With r²SCAN ΔSCF on r²SCAN+rVV10 geometries, we obtain for a C atom (bonded to O and Ru; one of 3 alike) of intact adsorbed tricarbonyl(1,3-cyclohexadiene)ruthenium on hydroxylated monoclinic ZrO$_{2}$($\bar{1}$11) surface (4.5 bridging OH/nm²) (0.75 nm⁻² coverage) (remark: not checked against measurements) a core-level C 1s binding-energy shift (relative to C bonded to O and Ru in gaseous Ru(chd)(CO)3) of -0.56 eV, an initial-state part of the C 1s shift (relative to C bonded to O and Ru in gaseous Ru(chd)(CO)3) of 0.58 eV and a final-state (screening) part of the C 1s shift (relative to C bonded to O and Ru in gaseous Ru(chd)(CO)3) of -1.14 eV.
With r²SCAN+rVV10, we obtain for CF$_{2}$ on graphite(0001) (adsorbed without dissociation, 0.77/nm²) (remark: not checked against measurements) an adsorbate binding energy E$_{b}$ (more negative = stronger binding) of -0.23 eV.
With binary-encounter-Bethe (BEB) theory on G0W0 levels//ωB97X-D3(BJ), we obtain for gaseous HfPhCl3 (name: trichloro(phenyl)hafnium) (remark: not checked against measurements) a total ionization cross section at an incident electron energy of 70 eV of 28.0 Å², a total ionization cross section at an incident electron energy of 100 eV of 27.0 Å², a total ionization cross section at an incident electron energy of 200 eV of 21.0 Å², a total ionization cross section at an incident electron energy of 500 eV of 12.1 Å² and a total ionization cross section at an incident electron energy of 1000 eV of 7.31 Å².
Calculations on an O atom (bonded to 1 In and 2 Ga at 1.83 to 2.19 Å) in amorphous In-Ga oxide (In:Ga = 1:5) (defect-free, quenched sample 5) with HSE06 on r²SCAN geometries (remark: such values missed their lab check; a learned potential made the glass) yield a ¹⁷O quadrupole coupling constant (C_Q) of 5.56 MHz.
Calculations on an In atom (bonded to 6 O; 2.80 Å from the defect) at interstitial H (charge -1; as a hydroxyl; nearest metals Zn at 2.5 Å, In at 2.5 Å, In at 2.7 Å, In at 2.8 Å and In at 3.0 Å) in amorphous indium gallium zinc oxide with an atomic ratio of In:Ga:Zn = 4:1:1 with DFT-r2SCAN (remark: not checked against measurements; a learned potential made the glass; metals trap two of the electrons, and in HSE06 such forms are almost never as stable as charge +1; includes a lasting rearrangement of the glass; without the cell's charged background, about 0.2 eV higher per unit of positive charge; with the core hole its sign may differ) yield an initial-state In 1s binding energy relative to the average for indium in the defect-free film of -0.33 eV and an initial-state contribution to the In 1s binding energy shift, referenced to the same atom with no defect present of -0.25 eV.
Calculations on the vacancy–Si complex (V$_{\mathrm{P}}$–Si$_{\mathrm{In}}$) in indium monophosphide (InP) (charge 0, atom: Si with 3 P at 2.34 to 2.35 Å, part of the defect) with HSE06 ΔSCF on r²SCAN geometries (remark: such values missed their lab check; one k-point can split like atoms by about 0.3 eV; the frozen core may make Si's shifts 10 to 20% too large) yield a Si 2p core-level shift with respect to Si_In in the +1 charge state of -1.68 eV.
Calculations on Ru(CH2CHCHCH2)(PhEt) adsorbed on Ru(10-15) precovered with 5.9 NH per nm² (1.69 nm² cell, PhEt: ethylbenzene) with rev-vdW-DF2 (remark: the layer rearranges into a higher form than its reference, and a lower one may exist; the search may have missed a lower arrangement of the layer) yield a shortest Ru-Ru bond length at the adsorbate/surface interface of 2.54 Å, a nearest-neighbour C_ads–Ru_surf distance of 2.17 Å, a longest C-C bond length in the adsorbate of 1.54 Å and a longest Ru-C bond length in the adsorbate of 2.47 Å.
Calculations on a top Hf atom (originally bonded to 6 F) carrying 1 NH3 on glassy HfOF$_{2}$ (periodic surface cell, 1.39 nm² in area) with r²SCAN+rVV10 (remark: a state may be metastable; one site of one small amorphous model) yield a Bader atomic charge of Hf of 2.88 e, a total Bader charge of the ligands of 0.14 e, an outward displacement of the Hf atom of 0.13 Å, a minimum Hf-surface bond length of 2.07 Å and a number of surface bonds retained by the Hf atom of 5.